Computed values

We ran r²SCAN+rVV10 on monoclinic CsTl2TeSe (P2_1/m, #11) and found that its electrons per atom (filled shells, Cs 5p) is 5.9, its band centre from the Fermi level (filled shells, Cs 5p) is -9.16 eV, its electrons per atom (filled shells, Tl 6s) is 1.7, its band centre from the Fermi level (filled shells, Tl 6s) is -5.47 eV, its electrons per atom (filled shells, Tl 6p) is 1.3 and its electrons per atom (filled shells, Te 5s) is 1.8.
When CaNiBN (P4/nmm) is calculated with r2SCAN, the electrons per atom (filled shells, Ni 3d) is 8.8, the band centre from the Fermi level (filled shells, Ni 3d) is -2.34 eV, the electrons per atom (filled shells, B 2p) is 2.3, the band centre from the Fermi level (filled shells, B 2p) is -4.88 eV, the electrons per atom (filled shells, N 2p) is 4.4 and the band centre from the Fermi level (filled shells, N 2p) is -3.98 eV.
We ran r2SCAN on La12Ni6Au (Im-3) and found that its electrons per atom (filled shells, La 5d) is 2.3, its band centre from the Fermi level (filled shells, La 5d) is -1.60 eV, its electrons per atom (filled shells, La 4f) is 0.2, its band centre from the Fermi level (filled shells, La 4f) is -1.46 eV, its electrons per atom (filled shells, Ni 3d) is 8.8 and its band centre from the Fermi level (filled shells, Ni 3d) is -2.13 eV.
When BiNb2O6 (C2/m) is calculated with r2SCAN, the electrons per atom (filled shells, Bi 6s) is 1.8, the band centre from the Fermi level (filled shells, Bi 6s) is -10.99 eV, the electrons per atom (filled shells, Bi 6p) is 1.2, the band centre from the Fermi level (filled shells, Bi 6p) is -6.64 eV, the electrons per atom (filled shells, Nb 4d) is 2.6 and the band centre from the Fermi level (filled shells, Nb 4d) is -6.50 eV.
When monoclinic Ni4AuGa (C2/m, #12) is calculated with r2SCAN, the electrons per atom (filled shells, Ga 4p) is 2.6 and the band centre from the Fermi level (filled shells, Ga 4p) is -4.44 eV.
We ran r2SCAN on hexagonal ordered UGa1.5Al0.5 (P6_3/mmc, #194) and found that its electrons per atom (filled shells, Ga 4p) is 2.0, its band centre from the Fermi level (filled shells, Ga 4p) is -3.31 eV, its electrons per atom (filled shells, Al 3p) is 1.9 and its band centre from the Fermi level (filled shells, Al 3p) is -3.86 eV.
We ran r2SCAN on Y2Zr3Ge4 (P21/c) and found that its electrons per atom (filled shells, Y 4d) is 2.1, its band centre from the Fermi level (filled shells, Y 4d) is -2.12 eV, its electrons per atom (filled shells, Zr 4d) is 3.1, its band centre from the Fermi level (filled shells, Zr 4d) is -1.82 eV, its electrons per atom (filled shells, Ge 4s) is 1.3 and its band centre from the Fermi level (filled shells, Ge 4s) is -8.68 eV.
We ran r2SCAN on triclinic Sr2CdTcO6 (P-1, #2) and found that its electrons per atom (filled shells, Cd 4d) is 9.9, its band centre from the Fermi level (filled shells, Cd 4d) is -7.94 eV, its electrons per atom (filled shells, Tc 4d) is 4.3, its band centre from the Fermi level (filled shells, Tc 4d) is -5.58 eV, its electrons per atom (filled shells, O 2p) is 5.1 and its band centre from the Fermi level (filled shells, O 2p) is -3.58 eV.
When Sr3Ni6Sb4P2 (Immm) is calculated with r2SCAN, the electrons per atom (filled shells, Ni 3d) is 9.0, the band centre from the Fermi level (filled shells, Ni 3d) is -2.05 eV, the electrons per atom (filled shells, Sb 5s) is 1.7, the band centre from the Fermi level (filled shells, Sb 5s) is -9.99 eV, the electrons per atom (filled shells, Sb 5p) is 3.9 and the band centre from the Fermi level (filled shells, Sb 5p) is -3.49 eV.
When monoclinic ordered Zr0.5Ti1.5Bi (C2/m, #12) is calculated with r2SCAN, the electrons per atom (filled shells, Zr 4d) is 3.2, the band centre from the Fermi level (filled shells, Zr 4d) is -1.96 eV, the electrons per atom (filled shells, Ti 3d) is 2.9, the band centre from the Fermi level (filled shells, Ti 3d) is -1.27 eV, the electrons per atom (filled shells, Bi 6s) is 1.7 and the band centre from the Fermi level (filled shells, Bi 6s) is -11.57 eV.
When Sc6NpO12 (R-3) is calculated with r²SCAN+U, the electrons per atom (filled shells, Sc 3d) is 1.2, the band centre from the valence band top (filled shells, Sc 3d) is -2.41 eV, the electrons per atom (filled shells, Np 6d) is 1.7, the band centre from the valence band top (filled shells, Np 6d) is -3.50 eV, the electrons per atom (filled shells, Np 5f) is 3.5 and the band centre from the valence band top (filled shells, Np 5f) is -1.36 eV.
When GdRu3B2 (P6/mmm) is calculated with r2SCAN, the electrons per atom (filled shells, Gd 5d) is 2.0, the band centre from the Fermi level (filled shells, Gd 5d) is -2.41 eV, the electrons per atom (filled shells, Gd 4f) is 7.1, the band centre from the Fermi level (filled shells, Gd 4f) is -4.63 eV, the electrons per atom (filled shells, Ru 4d) is 7.2 and the band centre from the Fermi level (filled shells, Ru 4d) is -2.58 eV.
We ran r2SCAN on Ta2V3Mo4 (C2/m) and found that its electrons per atom (filled shells, Ta 5d) is 4.1, its band centre from the Fermi level (filled shells, Ta 5d) is -2.05 eV, its electrons per atom (filled shells, V 3d) is 3.8, its band centre from the Fermi level (filled shells, V 3d) is -1.41 eV, its electrons per atom (filled shells, Mo 4d) is 5.3 and its band centre from the Fermi level (filled shells, Mo 4d) is -2.31 eV.
We ran r2SCAN on monoclinic Ta6NbW3 (P2_1/m, #11) and found that its electrons per atom (filled shells, Ta 5d) is 4.0, its band centre from the Fermi level (filled shells, Ta 5d) is -1.95 eV, its electrons per atom (filled shells, Nb 4d) is 4.3, its band centre from the Fermi level (filled shells, Nb 4d) is -1.73 eV, its electrons per atom (filled shells, W 5d) is 5.0 and its band centre from the Fermi level (filled shells, W 5d) is -2.02 eV.
When triclinic C14H24Ag2F4O4S4 (P-1, #2) is calculated with r²SCAN+rVV10, the electrons per atom (filled shells, O 2p) is 4.7, the band centre from the valence band top (filled shells, O 2p) is -3.58 eV, the electrons per atom (filled shells, S 3p) is 3.9, the band centre from the valence band top (filled shells, S 3p) is -3.27 eV, the electrons per atom (filled shells, F 2p) is 5.1 and the band centre from the valence band top (filled shells, F 2p) is -6.48 eV.
We ran r2SCAN on Ba2Rh2Sn (C2/c) and found that its electrons per atom (filled shells, Sn 5p) is 3.1 and its band centre from the Fermi level (filled shells, Sn 5p) is -2.45 eV.
We ran r2SCAN on Pd9Ga2Bi (P4/mmm) and found that its electrons per atom (filled shells, Bi 6s) is 1.7, its band centre from the Fermi level (filled shells, Bi 6s) is -11.13 eV, its electrons per atom (filled shells, Bi 6p) is 2.9 and its band centre from the Fermi level (filled shells, Bi 6p) is -4.59 eV.
We ran r²SCAN+rVV10 on orthorhombic Sr2GaN (Pnma, #62) and found that its electrons per atom (filled shells, Ga 4s) is 1.4, its band centre from the Fermi level (filled shells, Ga 4s) is -5.55 eV, its electrons per atom (filled shells, Ga 4p) is 2.4, its band centre from the Fermi level (filled shells, Ga 4p) is -1.54 eV, its electrons per atom (filled shells, N 2p) is 4.6 and its band centre from the Fermi level (filled shells, N 2p) is -2.46 eV.
We ran r2SCAN on cubic ZrP2O7 (Pa-3, #205) and found that its electrons per atom (filled shells, Zr 4d) is 1.7, its band centre from the valence band top (filled shells, Zr 4d) is -3.89 eV, its electrons per atom (filled shells, P 3p) is 1.0, its band centre from the valence band top (filled shells, P 3p) is -5.21 eV, its electrons per atom (filled shells, O 2p) is 5.0 and its band centre from the valence band top (filled shells, O 2p) is -2.67 eV.
When orthorhombic SbF3 (Pnma, #62) is calculated with r²SCAN+rVV10, the electrons per atom (filled shells, Sb 5s) is 1.7, the band centre from the valence band top (filled shells, Sb 5s) is -4.62 eV, the electrons per atom (filled shells, Sb 5p) is 1.1, the band centre from the valence band top (filled shells, Sb 5p) is -3.52 eV, the electrons per atom (filled shells, F 2p) is 5.6 and the band centre from the valence band top (filled shells, F 2p) is -3.15 eV.
We ran r2SCAN on Ba8Pd2In3 (C2/m) and found that its electrons per atom (filled shells, In 5p) is 3.0 and its band centre from the Fermi level (filled shells, In 5p) is -0.94 eV.
We ran r2SCAN on orthorhombic LaMg2Ga6 (Immm, #71) and found that its electrons per atom (filled shells, La 5d) is 2.0, its band centre from the Fermi level (filled shells, La 5d) is -2.60 eV, its electrons per atom (filled shells, La 4f) is 0.2, its band centre from the Fermi level (filled shells, La 4f) is -1.40 eV, its electrons per atom (filled shells, Ga 4s) is 1.1 and its band centre from the Fermi level (filled shells, Ga 4s) is -6.81 eV.
We ran r2SCAN on tetragonal Sr2Ir4GaSi3 (P-4m2, #115) and found that its electrons per atom (filled shells, Ir 5d) is 8.2, its band centre from the Fermi level (filled shells, Ir 5d) is -3.20 eV, its electrons per atom (filled shells, Ga 4s) is 1.2, its band centre from the Fermi level (filled shells, Ga 4s) is -7.10 eV, its electrons per atom (filled shells, Ga 4p) is 2.1 and its band centre from the Fermi level (filled shells, Ga 4p) is -4.00 eV.
When hexagonal Hf2BiP (P6_3/mmc, #194) is calculated with r2SCAN, the electrons per atom (filled shells, P 3p) is 3.7 and the band centre from the Fermi level (filled shells, P 3p) is -4.52 eV.
When Ba2BiSb2 (P4/mbm) is calculated with r²SCAN+rVV10, the electrons per atom (filled shells, Sb 5s) is 1.8, the band centre from the Fermi level (filled shells, Sb 5s) is -9.18 eV, the electrons per atom (filled shells, Sb 5p) is 4.1 and the band centre from the Fermi level (filled shells, Sb 5p) is -2.55 eV.
We ran r²SCAN+rVV10 on C6HN2OS4 (Fdd2) and found that its electrons per atom (filled shells, N 2p) is 3.3, its band centre from the Fermi level (filled shells, N 2p) is -5.38 eV, its electrons per atom (filled shells, S 3p) is 3.5 and its band centre from the Fermi level (filled shells, S 3p) is -5.40 eV.
We ran r²SCAN+rVV10 on triclinic C18H16N2O4 (P-1, #2) and found that its electrons per atom (filled shells, N 2p) is 3.6 and its band centre from the valence band top (filled shells, N 2p) is -3.95 eV.
When tetragonal Ba2Pd4In3Bi (P-4m2, #115) is calculated with r2SCAN, the electrons per atom (filled shells, Ba 5p) is 6.0, the band centre from the Fermi level (filled shells, Ba 5p) is -13.66 eV, the electrons per atom (filled shells, Pd 4d) is 9.4, the band centre from the Fermi level (filled shells, Pd 4d) is -2.87 eV, the electrons per atom (filled shells, In 5s) is 1.4 and the band centre from the Fermi level (filled shells, In 5s) is -5.46 eV.
When La2Pt4AuGa3 (P-4m2) is calculated with r2SCAN, the electrons per atom (filled shells, La 5d) is 2.0, the band centre from the Fermi level (filled shells, La 5d) is -3.05 eV, the electrons per atom (filled shells, La 4f) is 0.2, the band centre from the Fermi level (filled shells, La 4f) is -2.26 eV, the electrons per atom (filled shells, Pt 5d) is 8.9 and the band centre from the Fermi level (filled shells, Pt 5d) is -3.59 eV.
When rhombohedral K4Ce3AcSe8 (R-3m, #166) is calculated with r²SCAN+rVV10, the electrons per atom (filled shells, K 3p) is 6.0, the band centre from the valence band top (filled shells, K 3p) is -14.27 eV, the electrons per atom (filled shells, Ce 5d) is 1.7, the electrons per atom (filled shells, Ce 4f) is 1.2, the band centre from the valence band top (filled shells, Ce 4f) is -0.23 eV and the electrons per atom (filled shells, Ac 6d) is 1.8.
When tetragonal Y3AuIn2 (P4/mmm, #123) is calculated with r2SCAN, the electrons per atom (filled shells, Y 4d) is 2.1, the band centre from the Fermi level (filled shells, Y 4d) is -2.25 eV, the electrons per atom (filled shells, Au 5d) is 9.6, the band centre from the Fermi level (filled shells, Au 5d) is -5.13 eV, the electrons per atom (filled shells, In 5s) is 1.2 and the band centre from the Fermi level (filled shells, In 5s) is -5.81 eV.
When tetragonal Fe2AlO4 (I-4m2, #119) is calculated with r²SCAN+U, the electrons per atom (filled shells, Fe 3d) is 5.9, the band centre from the valence band top (filled shells, Fe 3d) is -5.78 eV, the electrons per atom (filled shells, Al 3p) is 0.7, the band centre from the valence band top (filled shells, Al 3p) is -5.77 eV, the electrons per atom (filled shells, O 2p) is 5.2 and the band centre from the valence band top (filled shells, O 2p) is -4.70 eV.